Sr₂Rh₂Ga₃ (C2/m) by r2SCAN+rVV10 -> average DOS within approximately ±0.4 eV of the Fermi level 0.414 states/eV per atom
CoPt₉Cu₂ (P4/mmm), neutral platinum-site vacancy (V(Pt)) (site 3 of 4), 48-atom cell by PBEsol -> average DOS within approximately ±0.4 eV of the Fermi level 1.038 states/eV per atom, spin polarisation near the Fermi level -20.30 %, total spin magnetic moment of the cell 10.67 μB, max. atomic spin moment ms 1.975 μB
Ti₆Ir₇Al₁₆ (Fm3̄m), substitutional gallium on the aluminum site (Ga(Al)) (13-fold site), 1 in 16 by r²SCAN (remark: doubtful) -> average DOS within approximately ±0.4 eV of the Fermi level 0.490 states/eV per atom
delafossite PdCoO₂ by r²SCAN -> average DOS within approximately ±0.4 eV of the Fermi level 0.204 states/eV per atom